DFT results

formula; symmetry; case; method; remark; result
indium zinc oxide (amorphous, 1 In per 1 Zn); -; "In atom (bonded to 5 O; 3.93 Å from the defect) at an O vacancy with one H 2.0 Å away (charge -1; as H on metal; the missing O was bonded to 1 In and 3 Zn; the metals nearest to the vacant site are In at 1.6 Å, Zn at 1.9 Å, Zn at 2.1 Å, Zn at 2.6 Å and Zn at 3.3 Å)"; HSE06 on r2SCAN geometries; "such values missed their lab check, which had only other elements; a learned potential made the glass; it may ionize in a larger cell; metals trap two of the electrons, and in HSE06 such forms are almost never as stable as charge +1; the sign means little, as η is near 1"; quadrupole coupling C_Q of ¹¹⁵In -181 MHz
Ru(0001)-p(2×2)-O (θ = 1/4, hcp sites); -; "C atom (bonded to 2 H and 2 C; one of 2 alike) of intact adsorbed BuPO3H2, areal coverage of 0.57 per square nanometer"; r2SCAN ΔSCF on r2SCAN+rVV10 geometries; not checked against measurements; "core-level C 1s binding-energy shift (relative to C bonded to 2 H and 2 C in gaseous BuPO3H2, a mean over 2 such atoms, after adding the adsorbate-free surface's work function) -1.15 eV; initial-state part of the C 1s shift (relative to C bonded to 2 H and 2 C in gaseous BuPO3H2, a mean over 2 such atoms, after adding the adsorbate-free surface's work function) 0.40 eV; final-state (screening) part of the C 1s shift (relative to C bonded to 2 H and 2 C in gaseous BuPO3H2, a mean over 2 such atoms, after adding the adsorbate-free surface's work function) -1.55 eV"
reaction Al(C2H5)(EtCp)* → Al(C2H5)* + (EtCp)* on Al/Ru-terminated RuAl(110); -; -; optB88-vdW//rev-vdW-DF2; "this method puts whole depositions too far uphill; an adsorbate's ring lies on the surface, and has nearly left its metal"; reaction energy (each species adsorbed separately) -0.37 eV
RuCl4 + (CH3)2NNH2 → Ru(CH3N(CH3)NH)Cl3 + HCl (protonolysis, gas phase); -; -; PW6B95-D3(BJ)//ωB97X-D3(BJ); "the same calculation in ωB97M-V missed its lab check on activation energies; a ground state's spin is unsure"; activation enthalpy at 298 K (from separated reactants, singlet path) -62.7 kJ/mol
adsorbed HN(CH3)2 on Ni–Si-terminated NiSi(010) (lattice constants ordered b < a < c); -; -; RPBE//rev-vdW-DF2; the same calculation in rev-vdW-DF2 missed its lab check on binding energies; "harmonic free energy of adsorption at 10 Pa (200 °C) 0.78 eV; harmonic free energy of adsorption at 10 Pa (300 °C) 1.04 eV; harmonic free energy of adsorption at 10 Pa (400 °C) 1.30 eV"
β-Si3N4 (0001) surface with NH2 and NH densities of 6.0 and 6.0 nm⁻², respectively; -; "reaction N-SiH2(NEt2)* + NH2 → N-SiH(NH2)(NEt2)* + H (ligand's substitution by a radical; following N-H* + SiH2(NEt2)2 → N-SiH2(NEt2)* + HNEt2; the grafted Si is bonded to one NH of the surface), 1.50 nm² supercell"; transition-state theory on HSE06-D3(BJ)//r2SCAN+rVV10 with a ωB97M-V cluster correction; "not checked against measurements; a barrierless path may exist; a higher saddle may lie on the way; a lower path may exist"; "log10 of the rate of crossing the barrier in s⁻¹ (from the gas at 1 Torr, per free site, 100 °C) -0.4; log10 of the rate of crossing the barrier in s⁻¹ (from the gas at 1 Torr, per free site, 200 °C) 0.2; log10 of the rate of crossing the barrier in s⁻¹ (from the gas at 1 Torr, per free site, 300 °C) 0.6; log10 of the rate of crossing the barrier in s⁻¹ (from the gas at 1 Torr, per free site, 400 °C) 0.9"
Al3Pt2; P-3m1, #164; freestanding 0.42-nm-thick (01-12)-oriented thin film, 6-layer slab; PBEsol on rescaled r2SCAN geometries; -; density of states at the Fermi level 0.461 states/(eV atom)
indium zinc oxide (amorphous, 1 In per 2 Zn); -; "Zn atom (neighbours O at 1.89, 1.96 and 2.02 Å; H at 1.68 Å; nearest metal Zn at 2.73 Å; 1.68 Å from the defect) at an O vacancy holding one H (charge +1; as H on metal; the missing O was bonded to 1 In and 3 Zn; nearest metals Zn at 1.7 Å, In at 1.9 Å, Zn at 2.2 Å, Zn at 2.7 Å and In at 3.3 Å)"; LAK on r2SCAN geometries; "such values missed their lab check; a learned potential made the glass"; "quadrupole coupling C_Q of ⁶⁷Zn -22.6 MHz; field-gradient asymmetry η 0.46"
In-Ga-Zn oxide (amorphous, 2:3:1 metal atomic ratio); -; "O atom (bonded to 3 Ga; to 3 Ga and 1 Zn without the defect; 2.47 Å from the defect) at an O vacancy holding one H (charge -1; as H on metal; the missing O was bonded to 3 In and 1 Ga; nearest metals Ga at 2.0 Å, In at 2.3 Å, In at 2.3 Å, In at 2.4 Å and Ga at 2.8 Å)"; LAK on r2SCAN geometries; "such values missed their lab check; a learned potential made the glass; it may ionize in a larger cell; metals trap two of the electrons, and in HSE06 such forms are almost never as stable as charge +1; includes a lasting rearrangement of the glass"; quadrupole coupling C_Q of ¹⁷O 4.19 MHz
SiH3Cl* → SiH3* + Cl* over Si-terminated tetragonal MoSi2(112) in the presence of 4.0 N(CH3)2 per nm²; -; supercell area of 1.24 nm²; rev-vdW-DF2; "not checked against measurements; an adsorbed state may be short-lived"; reaction energy (each species adsorbed separately) -0.56 eV
NTa; P-62m, #189; gold-for-tantalum substitution (Au_{Ta}), most stable of the symmetry-inequivalent sites; optB86b-vdW on r2SCAN geometries; "not checked against measurements; may not be converged with the cell's size"; solution energy (against bulk Au and bulk Ta) 4.97 eV
GaInO4Zn; P2/m, #10; nitrogen interstitial defect (N_{i}), Ga and Zn ordered in rows, charge 0, spin 1/2, about Cs symmetry, nucleus: Ga with 1 N at 1.91 Å and 4 O at 1.93 to 1.94 Å, 1.91 Å from the atom with the most spin; hybrid DFT (HSE06); the isotropic part lacks core polarization; "isotropic ⁶⁹Ga hyperfine coupling a -114 MHz; axial ⁶⁹Ga hyperfine coupling b (A∥ = a + 2b) 2.37 MHz"
monoclinic HfO2; -; tantalum–nitrogen complex (Ta_{Hf}–N_{O}), charge -1, spin 1/2, on the O site with 4 Hf at a mean 2.20 Å, about C1 symmetry, nucleus: N with 3 Hf at 2.11 to 2.16 Å and 1 Ta at 2.12 Å, part of the defect, 2.12 Å from the atom with the most spin; r2SCAN on HSE06 geometries; in a test radical the isotropic part was over 25% off the all-electron value; "isotropic ¹⁴N hyperfine coupling a -0.52 MHz; axial ¹⁴N hyperfine coupling b (A∥ = a + 2b) 1.24 MHz"
ordered In0.25Al0.75P; P-43m, #215; platinum-for-aluminum substitution (Pt_{Al}), alloy with an ordered atomic arrangement; DFT (r2SCAN); the spin is unsure; local moment on the Pt atom (charge -2, in its PAW sphere) 0.34 μB
N diffusion along the coincidence interface of Ru(0001) with N-terminated WC-type TaN(0001); -; near-coincidence 16:13 cell, rotated through 13.9°, TaN layer under 2.2% and 2.2% in-plane strain; DFT-PBEsol; "the same calculation in r2SCAN missed its lab check; an idealized interface; some host atoms leave their sites in the lowest form"; segregation energy from its most stable site in bulk Ru (negative if bound) -0.58 eV
one F atom replacing one O atom in amorphous In-Ga-Zn oxide (In:Ga:Zn atomic ratio 2:1:1); -; O site originally coordinated by two Ga at 1.86 and 1.90 Å and one In at 2.05 Å; DFT (r2SCAN); "a learned potential made the glass; not checked against measurements; one site in one model; includes a lasting rearrangement of the glass"; Fermi level, counted upwards from the conduction band minimum, at which the ion takes two electrons and parts into a neutral O vacancy and a distant ion (charge +1) 0.59 eV